DFT results

GLLB-SC run on Ge5SiN8 in #166 finished: electron effective mass = 0.33 m_0
PBEsol run on GaNbO4 in #216 (remark: doubtful) finished: electron effective mass = 0.89 m_0
TASK run on TeSe5 in #5 finished: electron effective mass = 0.12 m_0
optB88-vdW run on GePb2Te3 in P-3m1 (remark: doubtful) finished: electron effective mass = 0.14 m_0
r2SCAN run on CdSnS3 in #62 (remark: doubtful: the gap is so narrow that the bands may be inverted) finished: electron effective mass = 0.08 m_0
PBEsol run on NaSrSCl in #160 finished: electron effective mass = 0.35 m_0
PBEsol run on Mg2SeTe in #166 finished: electron effective mass = 0.24 m_0
PBEsol run on CaGa2As2O7 in #155 finished: electron effective mass = 1.58 m_0
HLE17 run on YCs2BiSeS3 in #6 finished: electron effective mass = 0.51 m_0
mTASK run on Ti2Pt2SnSi in #115 (remark: doubtful) finished: electron effective mass = 1.20 m_0
rMS-RPBEl run on AgBS2 in #122 finished: electron effective mass = 0.38 m_0
LDA run on Li2MgPbSe3S in P1 (remark: doubtful) finished: electron effective mass = 0.26 m_0